Relaxed structures from a DFT study of these cases:
- P on Si's site with added H near the interface of Si3N4 on Si(001)
- P on Si's site near the interface of Si3N4 on Si(001)

They can include metastable forms and reference structures, such as a clean host or a free molecule. Learned potentials proposed many of the starting structures, and made any amorphous part.

A periodic cell (H19N72PSi162, charge +1, net moment 1 μB), relaxed in HSE06:
254
Lattice="11.5491 0 0 0 11.5491 0 0.5542 0.4135 28.1478" pbc="T T T"
N 6.87 3.533 0.032
Si 6.559 8.946 0.038
N 11.412 5.014 0.122
N 6.545 10.633 0.12
H 0.092 5.988 0.273
N 4.046 3.94 0.473
N 4.154 0.221 0.578
Si 9.71 0.452 0.802
Si 9.923 4.552 0.987
Si 9.721 8.473 0.96
Si 2.493 3.458 1.151
Si 5.648 3.796 1.214
Si 2.547 11.514 1.237
Si 2.826 7.711 1.342
Si 5.64 11.405 1.413
Si 5.218 7.823 1.554
Si 9.968 2.359 2.216
Si 2.134 5.649 2.348
Si 9.777 6.389 2.375
Si 5.895 5.798 2.511
Si 9.641 10.198 2.484
Si 5.996 1.906 2.572
Si 2.175 9.627 2.578
Si 2.274 1.795 2.705
Si 5.721 9.667 2.931
Si 8.041 2.141 3.719
Si 0.192 6.038 3.698
Si 0.206 2.13 3.782
Si 7.884 6.035 3.771
Si 0.109 9.863 3.765
Si 3.975 5.754 3.886
Si 7.833 9.83 3.949
Si 4.154 1.911 4.053
Si 3.847 9.716 4.223
Si 0.192 4.087 5.102
Si 7.939 4.057 5.108
Si 0.178 7.905 5.139
Si 0.175 0.203 5.186
Si 7.904 0.25 5.219
Si 7.862 7.867 5.238
Si 4.057 3.906 5.297
Si 3.96 7.678 5.316
Si 4.015 0.103 5.492
Si 9.839 4.026 6.503
Si 9.819 7.83 6.547
Si 9.821 0.151 6.589
Si 2.072 4.003 6.555
Si 6.032 4.003 6.551
Si 2.032 7.819 6.61
Si 5.942 7.812 6.596
Si 2.021 0.177 6.682
Si 6.025 0.159 6.677
Si 9.826 2.119 7.902
Si 5.983 5.899 7.949
Si 9.826 5.91 7.92
Si 9.818 9.741 7.94
Si 2.05 2.125 7.978
Si 5.99 2.118 7.969
Si 2.066 5.9 7.951
Si 2.079 9.741 7.967
Si 5.986 9.729 7.966
Si 4.022 2.12 9.283
Si 7.926 2.11 9.299
Si 11.697 2.116 9.338
Si 4.024 5.918 9.272
Si 7.907 5.893 9.296
Si 11.72 5.891 9.323
Si 4.033 9.741 9.294
Si 7.9 9.707 9.329
Si 11.726 9.712 9.341
Si 4.034 11.699 10.583
Si 7.909 11.702 10.595
Si 11.725 11.69 10.615
Si 4.017 4.032 10.668
Si 7.897 4.01 10.707
Si 11.725 4.021 10.731
Si 4.034 7.808 10.68
Si 7.9 7.769 10.701
Si 11.736 7.777 10.725
Si 5.967 0.181 11.911
Si 2.117 11.712 11.938
Si 5.93 4.023 12.034
Si 9.815 11.638 11.965
Si 2.126 4.041 12.076
Si 9.811 4.018 12.086
Si 9.808 7.736 12.086
Si 2.13 7.779 12.09
Si 5.957 7.758 12.054
Si 6.055 9.795 13.213
Si 9.825 2.013 13.287
Si 2.161 2.062 13.328
Si 5.886 2.07 13.326
Si 9.802 9.713 13.333
Si 2.091 9.803 13.292
Si 5.917 5.858 13.53
Si 2.153 5.887 13.578
Si 9.802 5.872 13.568
Si 7.863 1.99 14.539
Si 4.113 9.872 14.456
Si 11.771 2.012 14.606
Si 7.89 9.695 14.682
Si 11.728 9.702 14.682
Si 4.004 2.144 14.804
Si 7.827 5.81 14.918
Si 11.758 5.873 14.941
Si 4.061 5.856 15.061
Si 4.177 8.124 15.924
Si 7.881 11.687 15.926
Si 4.119 11.666 15.981
Si 11.615 11.669 15.97
Si 7.86 3.709 16.087
Si 11.717 3.783 16.113
Si 7.802 7.831 16.155
Si 11.829 7.899 16.211
Si 3.998 3.806 16.563
P 2.089 11.316 16.952
H 9.668 9.793 17.083
Si 9.709 0.688 17.313
Si 9.794 3.163 17.305
Si 9.766 8.308 17.315
Si 2.374 8.485 17.304
Si 6.062 11.651 17.415
Si 5.925 8.474 17.459
Si 6.158 3.194 17.654
Si 1.823 3.508 17.765
N 2.123 10.102 18.108
N 6.082 10.079 18.182
N 6.259 1.518 18.463
N 2.774 7.348 18.529
H 2.659 1.474 18.638
N 1.773 1.962 18.673
N 5.651 7.318 18.719
H 6.37 6.605 18.787
N 9.783 4.018 18.882
N 6.618 4.316 18.948
H 11.591 7.281 18.921
H 6.776 10.034 18.934
N 1.267 4.693 18.958
Si 4.181 6.792 19.412
N 11.181 9.924 19.419
Si 9.992 11.19 19.426
N 3.977 5.069 19.455
Si 1.375 7.343 19.55
Si 9.859 8.75 19.623
Si 8.2 4.08 19.679
Si 1.299 10.181 19.72
Si 11.297 4.322 19.783
Si 0.839 1.469 20.101
N 8.818 10.124 20.145
N 10.743 0.934 20.199
Si 6.41 1.69 20.234
Si 5.336 4.279 20.201
Si 2.423 4.934 20.313
H 10.109 1.691 20.431
N 1.745 8.785 20.477
N 7.809 2.639 20.623
N 5.08 2.683 20.698
N 0.498 3.023 20.692
N 1.678 11.578 20.717
N 1.738 6.392 20.871
H 4.029 10.258 20.886
N 9.3 7.797 20.979
N 8.37 5.075 21.084
H 6.139 8.643 21.093
N 4.175 7.168 21.176
N 10.92 5.127 21.291
N 5.999 0.576 21.524
Si 2.618 7.775 21.526
H 6.519 5.747 21.602
Si 8.376 9.25 21.606
N 5.763 5.08 21.667
Si 9.566 6.19 21.691
N 6.651 9.259 21.72
N 3.074 4.393 21.832
N 4.008 10.409 21.893
Si 8.291 3.615 22.001
Si 11.231 3.555 22.078
Si 4.881 1.798 22.175
Si 4.279 5.704 22.222
Si 2.671 11.486 22.221
Si 5.72 10.588 22.309
N 3.161 1.592 22.369
N 9.777 2.802 22.375
H 11.596 8.799 22.526
H 11.012 11.613 22.813
Si 2.495 3.124 22.855
N 11.309 7.98 23.046
N 2.413 8.115 23.106
N 0.812 3.073 23.229
N 8.984 9.567 23.231
N 9.264 6.454 23.418
N 7.996 3.832 23.709
N 5.436 2.036 23.825
Si 9.822 8.107 23.833
N 2.085 10.861 23.782
N 10.888 11.558 23.82
N 8.225 0.965 23.869
Si 9.106 2.436 23.906
N 4.217 5.958 23.922
Si 1.114 7.446 23.926
N 6.068 10.829 24.013
N 1.366 5.807 24.113
Si 9.23 11.102 24.191
H 4.421 7.939 24.256
Si 2.666 9.277 24.315
N 3.08 3.536 24.388
Si 6.591 0.89 24.457
Si 8.387 5.349 24.487
H 0.61 5.308 24.574
N 4.299 8.848 24.689
Si 2.83 5.211 24.763
Si 0.799 11.563 24.772
Si 11.987 2.764 24.854
N 7.034 6.307 24.898
Si 5.487 5.65 25.03
N 10.28 2.545 25.069
Si 4.464 2.799 25.082
N 1.405 8.46 25.312
Si 5.564 9.777 25.297
N 1.297 1.501 25.536
N 10.099 8.417 25.55
N 5.229 4.148 25.795
N 11.949 4.1 25.919
N 8.802 10.845 25.858
N 9.119 4.914 26.013
N 11.893 10.731 26.141
N 6.576 1.014 26.197
N 3.927 1.729 26.32
Si 10.305 3.748 26.256
N 6.983 8.844 26.287
Si 11.663 9.056 26.252
Si 8.819 9.234 26.357
N 2.815 5.343 26.502
Si 6.765 7.079 26.455
N 4.752 10.581 26.528
N 5.188 6.523 26.576
Si 2.311 1.72 26.948
Si 5.04 0.633 27.009
H 4.038 10.041 26.994
Si 7.997 11.939 27.041
Si 4.441 5.065 27.082
Si 1.423 4.574 27.178
H 10.23 3.252 27.631
Si 8.584 5.093 27.686
N 7.784 6.59 27.703
Si 11.995 11.083 27.822
N 9.03 1.322 27.914
N 2.07 3.181 27.946
N 11.6 9.261 28.015
N 2.034 11.886 27.999
H 7.768 2.982 28.124
H 8.382 7.32 28.075
H 2.999 8.306 28.061
N 8.842 9.002 28.062

A periodic cell (H19N72PSi162, charge +1, net moment 1 μB), relaxed in HSE06:
254
Lattice="11.5491 0 0 0 11.5491 0 0.5542 0.4135 28.1478" pbc="T T T"
N 6.87 3.525 0.037
Si 6.567 8.938 0.045
N 11.416 4.998 0.098
N 6.558 10.626 0.127
H 0.093 5.974 0.242
N 4.048 3.936 0.472
N 4.162 0.217 0.579
Si 9.715 0.445 0.81
Si 9.935 4.537 0.98
Si 9.72 8.462 0.979
Si 2.491 3.459 1.145
Si 5.649 3.797 1.218
Si 2.555 11.518 1.242
Si 2.823 7.723 1.347
Si 5.649 11.405 1.417
Si 5.216 7.829 1.56
Si 9.969 2.361 2.22
Si 2.13 5.66 2.346
Si 9.776 6.379 2.372
Si 5.891 5.804 2.514
Si 9.632 10.201 2.491
Si 5.994 1.914 2.578
Si 2.171 9.639 2.586
Si 2.271 1.807 2.705
Si 5.719 9.674 2.938
Si 8.038 2.164 3.724
Si 0.189 6.056 3.701
Si 0.204 2.154 3.788
Si 7.88 6.052 3.773
Si 0.103 9.886 3.77
Si 3.969 5.775 3.888
Si 7.827 9.852 3.959
Si 4.148 1.938 4.054
Si 3.843 9.74 4.228
Si 0.181 4.114 5.111
Si 7.929 4.082 5.116
Si 0.167 7.928 5.142
Si 0.166 0.232 5.188
Si 7.894 0.278 5.223
Si 7.854 7.889 5.242
Si 4.046 3.934 5.302
Si 3.951 7.703 5.319
Si 4.002 0.134 5.49
Si 9.825 4.068 6.517
Si 9.811 0.193 6.591
Si 2.061 4.042 6.562
Si 6.019 4.04 6.558
Si 5.931 7.847 6.599
Si 2.021 7.855 6.612
Si 9.809 7.867 6.554
Si 2.009 0.216 6.682
Si 6.009 0.202 6.674
Si 9.808 2.159 7.912
Si 9.804 5.957 7.939
Si 9.806 9.787 7.939
Si 2.034 2.165 7.983
Si 5.972 2.156 7.975
Si 2.05 5.942 7.96
Si 5.966 5.939 7.958
Si 2.064 9.783 7.965
Si 5.966 9.777 7.959
Si 4.003 2.167 9.289
Si 7.903 2.159 9.308
Si 11.681 2.166 9.344
Si 11.704 5.946 9.335
Si 4.007 5.97 9.283
Si 7.878 5.957 9.319
Si 4.014 9.794 9.293
Si 7.88 9.778 9.315
Si 11.713 9.767 9.34
Si 4.011 0.2 10.591
Si 7.884 0.205 10.608
Si 11.709 0.194 10.622
Si 3.997 4.08 10.675
Si 7.872 4.06 10.715
Si 11.706 4.073 10.737
Si 11.716 7.842 10.729
Si 4.011 7.87 10.683
Si 7.855 7.867 10.698
Si 5.937 0.245 11.927
Si 2.097 0.223 11.952
Si 5.906 4.085 12.045
Si 9.797 11.699 11.971
Si 2.105 4.102 12.083
Si 9.789 4.077 12.088
Si 2.112 7.849 12.098
Si 9.766 7.832 12.059
Si 5.921 7.881 12.073
Si 2.149 2.126 13.343
Si 5.859 2.129 13.343
Si 9.815 2.072 13.296
Si 9.77 9.782 13.346
Si 2.06 9.87 13.315
Si 5.96 9.907 13.297
Si 5.912 5.961 13.491
Si 9.75 5.972 13.514
Si 2.135 5.957 13.576
Si 7.848 2.029 14.54
Si 11.764 2.048 14.626
Si 4.008 10.044 14.588
Si 7.851 9.762 14.694
Si 11.696 9.756 14.693
Si 3.981 2.226 14.835
Si 7.805 5.876 14.899
Si 11.69 5.976 14.873
Si 4.082 5.99 15.016
Si 11.649 3.903 16.025
Si 4.128 8.227 15.965
Si 7.838 11.74 15.95
Si 11.593 11.696 16.003
Si 7.87 3.763 16.064
Si 3.954 0.29 16.178
Si 7.764 7.886 16.15
Si 11.806 7.949 16.223
Si 4.105 3.983 16.473
H 9.63 9.812 17.154
Si 9.686 0.694 17.343
Si 9.795 3.175 17.278
Si 1.926 4.441 17.331
Si 9.734 8.316 17.313
Si 2.329 8.561 17.367
P 1.889 11.597 17.4
Si 6.004 11.711 17.425
Si 5.898 8.539 17.475
Si 6.194 3.24 17.649
H 1.148 2.03 18.021
N 6.06 10.139 18.198
N 2.058 10.166 18.237
N 6.27 1.571 18.461
N 1.404 1.197 18.554
N 2.748 7.383 18.567
N 5.635 7.371 18.731
H 6.37 6.676 18.808
N 9.8 4.011 18.856
H 11.577 7.203 18.948
H 6.785 10.096 18.922
N 6.652 4.338 18.958
N 1.32 4.653 18.965
Si 4.179 6.82 19.429
N 4.011 5.087 19.451
N 11.123 9.881 19.47
Si 9.904 11.133 19.482
Si 1.353 7.292 19.596
Si 9.819 8.687 19.624
Si 8.231 4.067 19.68
Si 11.329 4.235 19.725
Si 1.225 10.112 19.841
N 8.727 10.026 20.119
Si 0.683 1.227 20.189
Si 6.423 1.691 20.23
Si 5.37 4.285 20.203
Si 2.477 4.902 20.312
N 10.589 0.769 20.451
N 7.834 2.621 20.616
N 0.506 2.877 20.579
N 1.676 8.709 20.555
N 5.111 2.691 20.717
H 9.988 1.531 20.754
N 1.763 6.332 20.898
H 4.024 10.257 20.904
N 1.585 11.46 20.895
N 9.317 7.737 20.995
N 8.415 5.042 21.091
H 6.128 8.63 21.092
N 10.973 5.033 21.247
N 4.178 7.159 21.195
N 6.01 0.548 21.507
H 6.543 5.769 21.601
Si 2.612 7.726 21.57
Si 8.361 9.182 21.621
N 5.798 5.09 21.666
Si 9.624 6.132 21.695
N 3.118 4.346 21.822
N 6.639 9.201 21.761
N 4.018 10.38 21.916
Si 11.275 3.463 22.009
Si 8.321 3.583 21.998
Si 4.904 1.771 22.172
Si 4.308 5.686 22.225
Si 5.73 10.561 22.315
Si 2.683 11.438 22.293
N 3.191 1.546 22.373
N 9.806 2.763 22.364
H 11.618 8.767 22.54
Si 2.533 3.079 22.845
H 11.04 11.527 22.82
N 11.331 7.949 23.062
N 2.435 8.084 23.148
N 0.844 3.011 23.181
N 8.992 9.52 23.235
N 9.314 6.399 23.424
N 8.026 3.791 23.703
N 5.459 2.014 23.824
Si 9.841 8.067 23.844
N 10.909 11.502 23.828
N 8.245 0.93 23.864
Si 9.134 2.396 23.897
N 4.24 5.926 23.922
N 2.123 10.824 23.854
Si 1.128 7.417 23.956
N 6.081 10.808 24.018
N 1.387 5.774 24.096
Si 9.246 11.062 24.193
H 4.452 7.914 24.27
N 3.092 3.504 24.383
Si 2.687 9.236 24.367
Si 6.611 0.867 24.459
H 0.63 5.262 24.539
Si 8.415 5.306 24.487
N 4.322 8.813 24.722
Si 12.015 2.738 24.823
Si 2.849 5.182 24.754
Si 0.81 11.529 24.798
N 7.063 6.274 24.894
Si 5.513 5.62 25.029
N 10.311 2.512 25.053
Si 4.481 2.772 25.08
Si 5.586 9.756 25.308
N 1.414 8.42 25.35
N 1.309 1.478 25.533
N 10.109 8.39 25.563
N 5.244 4.121 25.794
N 11.974 4.077 25.887
N 8.813 10.821 25.862
N 9.135 4.865 26.016
N 6.591 0.998 26.196
Si 10.335 3.71 26.247
N 11.896 10.706 26.167
N 3.939 1.707 26.318
N 6.997 8.822 26.289
Si 11.669 9.031 26.279
Si 6.788 7.056 26.45
Si 8.829 9.213 26.365
N 2.83 5.325 26.49
N 4.774 10.563 26.538
N 5.213 6.497 26.568
Si 2.321 1.704 26.946
Si 5.055 0.618 27.011
H 4.071 10.018 27.015
Si 8.012 11.924 27.043
Si 4.454 5.047 27.076
Si 1.434 4.557 27.158
H 10.296 3.228 27.629
Si 8.598 5.067 27.684
N 7.811 6.571 27.694
Si 12.004 11.068 27.844
N 9.047 1.314 27.905
N 2.079 3.17 27.937
N 11.607 9.243 28.041
N 2.042 11.878 28.004
H 7.759 2.971 28.13
H 8.402 7.302 28.075
H 3.001 8.325 28.065
N 8.848 8.99 28.071

A periodic cell (H19N72PSi162), relaxed in HSE06:
254
Lattice="11.5491 0 0 0 11.5491 0 0.5542 0.4135 28.1478" pbc="T T T"
N 6.862 3.526 0.036
Si 6.568 8.938 0.037
N 11.406 5.005 0.098
N 6.566 10.626 0.136
H 0.065 5.987 0.224
N 4.039 3.944 0.466
N 4.161 0.228 0.581
Si 9.711 0.442 0.817
Si 9.927 4.538 0.976
Si 9.717 8.457 0.977
Si 2.482 3.47 1.14
Si 5.638 3.799 1.212
Si 2.555 11.525 1.242
Si 2.82 7.727 1.341
Si 5.647 11.406 1.414
Si 5.213 7.832 1.553
Si 9.964 2.361 2.22
Si 2.122 5.665 2.342
Si 9.767 6.376 2.372
Si 5.882 5.805 2.51
Si 9.623 10.195 2.491
Si 5.987 1.916 2.574
Si 2.167 9.642 2.58
Si 2.267 1.815 2.702
Si 5.71 9.674 2.935
Si 8.03 2.164 3.721
Si 0.181 6.056 3.698
Si 0.199 2.154 3.786
Si 7.87 6.049 3.77
Si 0.097 9.883 3.765
Si 3.96 5.776 3.884
Si 7.817 9.846 3.957
Si 4.142 1.938 4.052
Si 3.834 9.738 4.224
Si 0.174 4.114 5.109
Si 7.921 4.08 5.114
Si 0.16 7.927 5.14
Si 0.16 0.228 5.183
Si 7.886 0.274 5.216
Si 7.845 7.885 5.241
Si 4.038 3.933 5.298
Si 3.942 7.701 5.317
Si 3.994 0.13 5.487
Si 9.817 4.066 6.514
Si 9.804 0.187 6.583
Si 2.054 4.039 6.561
Si 6.01 4.037 6.554
Si 5.922 7.843 6.597
Si 2.013 7.852 6.612
Si 9.8 7.864 6.552
Si 2.002 0.211 6.679
Si 6.002 0.194 6.668
Si 9.802 2.153 7.902
Si 9.794 5.954 7.937
Si 9.797 9.785 7.936
Si 5.963 2.149 7.965
Si 2.026 2.159 7.977
Si 2.042 5.939 7.96
Si 5.955 5.935 7.953
Si 2.056 9.779 7.965
Si 5.96 9.771 7.96
Si 7.896 2.148 9.293
Si 3.997 2.158 9.281
Si 11.672 2.158 9.337
Si 11.694 5.942 9.333
Si 4 5.965 9.282
Si 7.865 5.953 9.315
Si 4.009 9.791 9.292
Si 7.874 9.77 9.318
Si 11.703 9.763 9.339
Si 4.003 0.196 10.591
Si 7.873 0.203 10.606
Si 11.699 0.19 10.621
Si 7.862 4.045 10.695
Si 3.992 4.069 10.665
Si 11.697 4.064 10.729
Si 11.706 7.838 10.729
Si 4.006 7.867 10.681
Si 7.85 7.857 10.703
Si 2.088 0.218 11.95
Si 5.927 0.245 11.93
Si 5.905 4.064 12.03
Si 9.784 11.691 11.968
Si 2.101 4.085 12.069
Si 9.772 4.057 12.07
Si 9.76 7.81 12.069
Si 2.104 7.851 12.091
Si 5.914 7.885 12.077
Si 2.135 2.119 13.344
Si 9.796 2.065 13.293
Si 9.75 9.771 13.339
Si 2.048 9.868 13.316
Si 5.942 9.915 13.307
Si 5.841 2.124 13.356
Si 2.136 5.946 13.545
Si 5.931 5.941 13.462
Si 9.751 5.93 13.516
Si 7.833 2.022 14.547
Si 11.742 2.045 14.616
Si 3.988 10.073 14.603
Si 11.672 9.746 14.679
Si 7.839 9.769 14.7
Si 3.958 2.23 14.851
Si 7.804 5.864 14.9
Si 11.701 5.923 14.854
Si 4.103 5.983 14.953
Si 4.176 8.192 15.886
Si 7.817 11.744 15.971
Si 11.545 11.697 15.979
Si 7.865 3.755 16.073
Si 11.693 3.876 16.054
Si 7.779 7.883 16.145
Si 3.88 0.309 16.226
Si 11.8 7.893 16.156
Si 4.076 4.041 16.448
H 9.664 9.776 17.116
Si 2.352 8.43 17.231
Si 9.797 3.168 17.279
Si 9.76 8.284 17.306
Si 9.677 0.684 17.359
Si 5.899 8.531 17.448
P 1.764 11.483 17.426
Si 5.96 11.719 17.422
Si 1.945 3.826 17.545
Si 6.165 3.262 17.652
H 2.147 2.408 17.938
N 2.033 9.963 18.016
N 6.04 10.135 18.172
N 6.233 1.584 18.463
N 2.765 7.33 18.493
N 5.637 7.361 18.697
N 1.159 0.473 18.836
H 6.379 6.676 18.793
N 9.778 4.011 18.852
H 11.623 7.324 18.9
H 6.772 10.088 18.891
N 6.632 4.344 18.971
N 1.298 4.661 18.977
Si 4.176 6.824 19.396
N 3.994 5.099 19.466
Si 1.396 7.434 19.548
N 11.11 9.86 19.499
Si 9.882 11.098 19.508
Si 9.838 8.665 19.624
Si 8.217 4.068 19.683
Si 11.32 4.206 19.719
Si 1.244 10.302 19.717
N 8.686 9.97 20.079
Si 6.399 1.703 20.233
Si 5.344 4.299 20.22
Si 0.555 1.127 20.317
Si 2.428 4.999 20.305
N 1.802 8.864 20.44
N 10.447 0.699 20.583
N 7.812 2.627 20.625
N 0.428 2.811 20.557
N 5.094 2.705 20.738
H 9.837 1.461 20.855
N 1.741 6.46 20.864
N 9.312 7.718 20.998
H 3.956 10.259 20.973
N 8.407 5.041 21.099
H 6.09 8.628 21.122
N 10.98 5.019 21.242
N 4.175 7.2 21.171
N 1.455 11.438 21.16
N 5.998 0.557 21.513
Si 2.625 7.855 21.52
H 6.516 5.787 21.612
Si 8.343 9.166 21.601
N 5.768 5.11 21.68
Si 9.632 6.121 21.691
N 3.055 4.412 21.819
N 6.619 9.204 21.774
Si 11.257 3.443 21.994
Si 8.301 3.588 22.006
N 4 10.409 21.98
Si 4.894 1.777 22.186
Si 4.272 5.735 22.209
Si 5.717 10.571 22.325
N 3.194 1.573 22.409
N 9.784 2.778 22.385
Si 2.65 11.462 22.383
H 11.595 8.798 22.511
Si 2.521 3.11 22.829
H 11.078 11.476 22.84
N 11.327 7.98 23.045
N 2.429 8.148 23.123
N 0.832 3.018 23.174
N 8.98 9.522 23.225
N 9.323 6.397 23.427
N 8.003 3.8 23.716
N 5.461 2.021 23.837
Si 9.838 8.076 23.829
N 10.917 11.488 23.846
N 8.242 0.936 23.877
Si 9.118 2.408 23.909
N 4.226 5.958 23.918
Si 1.132 7.45 23.919
N 6.081 10.815 24.031
N 2.167 10.857 23.973
N 1.385 5.806 24.078
Si 9.246 11.063 24.185
H 4.45 7.917 24.285
N 3.082 3.53 24.375
Si 2.692 9.251 24.39
Si 6.609 0.874 24.468
H 0.614 5.298 24.497
Si 8.41 5.315 24.485
Si 2.837 5.207 24.744
Si 12.007 2.752 24.815
N 4.321 8.808 24.752
Si 0.805 11.535 24.834
N 7.058 6.285 24.893
Si 5.502 5.635 25.016
N 10.303 2.522 25.059
Si 4.466 2.786 25.071
N 1.409 8.421 25.346
Si 5.582 9.764 25.313
N 1.283 1.498 25.558
N 10.107 8.394 25.557
N 5.232 4.136 25.786
N 11.967 4.099 25.874
N 8.807 10.824 25.861
N 9.127 4.875 26.02
N 6.59 1.008 26.209
Si 10.334 3.725 26.244
N 11.876 10.709 26.195
N 3.928 1.723 26.32
N 6.996 8.826 26.297
Si 11.668 9.028 26.279
Si 6.782 7.06 26.449
Si 8.83 9.216 26.359
N 2.821 5.34 26.487
N 5.207 6.507 26.568
N 4.782 10.572 26.552
Si 2.309 1.717 26.949
Si 5.047 0.633 27.009
H 4.062 10.036 27.013
Si 8.012 11.925 27.044
Si 1.425 4.571 27.149
Si 4.444 5.058 27.066
H 10.303 3.243 27.627
Si 8.588 5.07 27.682
N 7.798 6.572 27.7
N 9.048 1.313 27.909
N 2.066 3.186 27.938
Si 12.003 11.06 27.863
N 2.037 11.887 28.011
H 7.749 2.972 28.127
H 8.398 7.304 28.069
H 2.998 8.325 28.059
N 8.85 8.987 28.068
N 11.613 9.228 28.052
